ωB97M-V//r2SCAN+rVV10 gives the reaction O-Hf(MeCp)2(OMe)* + H2O → O-Hf(MeCp)(OH)(OMe)* + MeCpH (co-reactant's ligand exchange; following O-H* + Hf(MeCp)2Me(OMe) → O-Hf(MeCp)2(OMe)* + CH4; the grafted Hf is bonded to one O of the surface) on α-cristobalite SiO₂(101) surface with a single-silanol density of 4.9 nm⁻² (1.63 nm² cell) (remark: r2SCAN+rVV10 missed its lab check on barriers; a higher saddle may lie on the way) a surface reaction barrier from the adsorbed reactant, E_act of 1.38 eV, a ΔE‡ measured from the infinitely separated reactants of 0.70 eV, a barrier for the back reaction of the adsorbed products of 0.91 eV and an overall kinetic barrier for reaction and desorption (largest cumulative climb between any state and a later one) of 1.38 eV. LAK ΔSCF on r2SCAN geometries predicts that a Ga atom (neighbours O at 1.81, 1.81, 1.89 and 1.89 Å; nearest metal Ga at 3.05 Å) in a-InGaZnO₄ (low density, 4.75 g/cc) (defect-free, quenched sample 8) (remark: not checked against measurements; a learned potential made the glass) has an EB(Ga 2p) − ⟨EB(Ga 2p, defect-free film)⟩ of -0.06 eV. r2SCAN gives an interstitial H atom (Hᵢ) in HfO₂ (#29) (in its lowest form at each charge) (remark: not checked against measurements) a (1+/1-) level relative to the valence band maximum of 3.23 eV, a dε(+1/-1)/dP, referenced to the VBM of 5 meV/GPa and a pressure coefficient of the depth of the (+1/-1) charge transition level below the conduction band edge of 6 meV/GPa.